O at an interstitial site in amorphous In-Zn oxide (In:Zn = 5:1 at. ratio), at a site where it rests at charge 0 as a peroxide ion, with O bonded to Zn at 2.02 Å, Zn at 2.04 Å, In at 2.26 Å, and O bonded to In at 2.14 Å, In at 2.15 Å, Fermi level at the conduction band minimum, against ½O2
functional: HISS
remark: a learned potential made the glass; not checked against measurements, and a related check on crystals missed; one site in one model; includes a lasting rearrangement of the glass
E_form, charge state 0: 0.94 eV
E_form, charge state -2: -1.38 eV

bare GaN(10-10), ordered monolayer of the carboxylic acid C7H5F9O2 (R-COOH → RCOO* + H*, R = 1H,1H,2H,2H-perfluorohexyl, H* on a surface anion)
functional: r2SCAN+rVV10 on rev-vdW-DF2 geometries
remark: this kind of calculation missed its lab check
grafting density giving the lowest per-molecule energy (of 2.03, 2.43 and 3.04): 2.03 molecules/nm²

clean (-111)-oriented monoclinic ZrO₂ surface, surface O atom (bonded to 2 Zr, and to Si of the adsorbate; 0.1 Å above the adsorbate-free surface's top heavy atom) beside intact adsorbed SiH(NMe2)3, coverage 0.75 per nm²
functional: PBEsol ΔSCF on r2SCAN+rVV10 geometries
remark: its lab check passed, but had no case like this
EB(O 1s) (adsorbate-free surface E_vac = 0, calibrated to one experimental line): 535.43 eV
O 1s core-level shift with respect to the substrate line: 0.09 eV

InAs (F-43m), in biaxial tension in (100), equal strains in the plane, free along its normal
functional: r²SCAN
remark: not checked against measurements
biaxial σ_ideal (true stress, first peak): 8.58 GPa
biaxial engineering strain at peak stress: 20 %
σ_ideal/M_biaxial: 0.109